First-principles data

Crystal; System; Functional; Remark; Result
polar orthorhombic ZrO2; F_i, Δμi = 0 for all elements, relative to the elemental phases; HSE06; "a lower state may be missing; the guest may have taken a host atom's site; not checked against measurements"; formation energy in the +1 charge state with the Fermi level at the valence band maximum -2.38 eV
m-HfO2; Fe_Hf, charge 0, spin 2, about C1 symmetry, nucleus: Hf with 7 O at 2.04 to 2.23 Å, 3.13 Å from the atom with the most spin; PBEsol on HSE06 geometries; the ground state is unsure; spin density integrated over the atom's Voronoi cell 0.004 electrons
tetragonal (P42/nmc) ZrO2 with Mo on 6.25% of the cation sites and compensating vacancies on 3.12% of the cation sites; stress-free, one quasi-random Zr29Mo2O64 cell; r2SCAN+rVV10; not checked against measurements; "minimum pseudocubic lattice parameter 5.081 angstrom; bpc (apc ≤ bpc ≤ cpc) 5.096 angstrom; longest pseudocubic axis 5.214 angstrom"
amorphous SiOₓ with x = 1.75 (modelled as Si40O70); reaction Si-Si + HF → Si-F + H-Si of one molecule with one Si-Si bond, at one 2.29 Å bond picked for a low transition state, with the attacked Si bonded to 3 O and 1 Si, and the leaving Si to 3 O and 1 Si at angles of 100°, 109° and 120° to the bond; transition-state theory on r2SCAN+rVV10; "not checked against measurements; the glass is a bond-switching model; other bonds change too; no tunnelling or back reaction"; log10 of the pre-exponential factor in s⁻¹ at 900 °C, including the zero-point contribution 13.4